{"formula": "monoclinic Ta2Ti2CN3", "sg": "No. 6", "xc": "DFT-PBEsol", "longitudinal acoustic velocity (polycrystalline average) [km/s]": 7.215, "shear sound speed (polycrystalline) [km/s]": 4.175, "θ_D from elastic constants [K]": 634.3}
{"formula": "YAlF6", "sg": "Fm-3m", "xc": "PET-OMat-S (machine-learned potential)", "longitudinal acoustic velocity (polycrystalline average) [km/s]": 7.147, "shear sound speed (polycrystalline) [km/s]": 3.856, "θ_D from elastic constants [K]": 507.6}
{"formula": "orthorhombic HfScPdAu3", "sg": "No. 44", "xc": "DFT-PBEsol", "longitudinal acoustic velocity (polycrystalline average) [km/s]": 4.069, "shear sound speed (polycrystalline) [km/s]": 2.033, "θ_D from elastic constants [K]": 261.6}
{"formula": "cubic Zr3Pt", "sg": "No. 223", "xc": "HSE03", "longitudinal acoustic velocity (polycrystalline average) [km/s]": 4.235, "shear sound speed (polycrystalline) [km/s]": 1.654, "θ_D from elastic constants [K]": 205.5}
{"formula": "MgZrPdCu", "sg": "F-43m", "xc": "PET-OMat-S (machine-learned potential)", "longitudinal acoustic velocity (polycrystalline average) [km/s]": 4.677, "shear sound speed (polycrystalline) [km/s]": 2.167, "θ_D from elastic constants [K]": 282.4}
{"formula": "SrCaPd2Au8", "sg": "Imm2", "xc": "DFT (r2SCAN)", "longitudinal acoustic velocity (polycrystalline average) [km/s]": 3.541, "shear sound speed (polycrystalline) [km/s]": 1.698, "θ_D from elastic constants [K]": 208.1}
{"formula": "cubic WMoPtAl", "sg": "No. 216", "xc": "MACE-MPA-0 (machine-learned potential)", "longitudinal acoustic velocity (polycrystalline average) [km/s]": 4.918, "shear sound speed (polycrystalline) [km/s]": 1.712, "θ_D from elastic constants [K]": 235.6}
{"formula": "cubic Ba2IrO6", "sg": "No. 225", "xc": "MACE-MPA-0 (machine-learned potential)", "longitudinal acoustic velocity (polycrystalline average) [km/s]": 3.415, "shear sound speed (polycrystalline) [km/s]": 1.599, "θ_D from elastic constants [K]": 211.6}